crystal	space group	case	functional	frequency of the lowest Γ-point optical mode (negative values denote imaginary frequencies) [cm-1]
L12 Al₃Ti	Pm-3m	-	SevenNet-0 (machine-learned potential)	177.2
CsKPdGe2	P-6m2	+2% biaxial strain in the (10-10) plane, other dimensions held	PET-OMAD-S (machine-learned potential)	16.87